LaAlO3 (amorphous), reaction Al-O + H2S → Al-SH + H-O of one molecule with one Al-O bond, at one 1.73 Å bond chosen for a low-energy saddle point, where the Al under attack has 4 O neighbours and the leaving O has 2 Al and 1 La, its other bonds lying at 114° and 138° to this one; transition-state theory on r2SCAN+rVV10 (remark: not checked against measurements; a learned potential made the glass; other bonds change too; may be several orders of magnitude too high; the search is unsure in glasses with a metal; the attacked bond doesn't fully break; no tunnelling or back reaction); common logarithm of the rate constant in s⁻¹ at T = 25 °C, given a molecule neighboring the bond: 12.1
the reaction (CH3)2NNH2* → N(CH3)2* + NH2* on Pt(111); harmonic transition-state theory on optB88-vdW//rev-vdW-DF2 (remark: the same calculation in rev-vdW-DF2 missed its lab check on barriers; no saddle was found on the path); log10 of the forward rate coefficient in s⁻¹ at 200 °C: 9.0; log10 of the forward rate coefficient in s⁻¹ at 300 °C: 10.1; log10 of the forward rate coefficient in s⁻¹ at 400 °C: 10.8; lg(k_rev/s⁻¹) at 300 °C, site-normalised, unit coverages: 8.0; log10 of the fraction of gas-phase collisions with the surface that lead to reaction at 300 °C: 0.0